With DD-RSH-CAM, we obtain for SrMnSO6 in P312 a calculated bandgap of 4.84 eV.

With PBEsol, we obtain for V3Se4 in P-1, #2 (-0.75% uniaxial strain along [001]) an average DOS within approximately ±0.4 eV of the Fermi level of 0.620 states/eV per atom, a max. atomic spin moment m_s of 1.569 μ_B, a strain energy of 0.406 meV atom⁻¹ and a uniaxial stress (tension positive) of -1.145 GPa.

Calculations on VW8 in I4/mmm, #139 with SevenNet-0 (machine-learned potential) (remark: without LO-TO splitting) yield a highest Γ-point phonon frequency of 204 cm-1.

With PET-OMat-S (machine-learned potential), we obtain for Pt2CoNiAl4 in P4mm, #99 (remark: without LO-TO splitting) a highest Γ-point phonon frequency of 356 cm-1.

With r²SCAN, we obtain for Sr2AuAsO6 in C2/m (+0.75% biaxial strain in the (010) plane) a volume of 13.4 Å3/atom.

With MACE-MPA-0 (machine-learned potential), we obtain for Cu2ZnO3 in P-3m1, #164 (remark: without LO-TO splitting) a highest Γ-point phonon frequency of 408 cm-1.

Calculations on In4P2NSb in Pmm2 with r²SCAN yield a G_VRH of 32.04 GPa, a Young's modulus (Voigt–Reuss–Hill average) of 83.04 GPa, an isotropic Poisson ratio (VRH) of 0.296, a H_V (empirical estimate) of 4.838 GPa, a longitudinal wave velocity of the polycrystalline aggregate of 4.471 km/s and a shear sound speed (polycrystalline) of 2.407 km/s.

With HSE06, we obtain for In2PbCl2Br2 in C2/m, #12 (-1.2% biaxial strain in the (001) plane) a calculated lowest direct bandgap of 2.410 eV.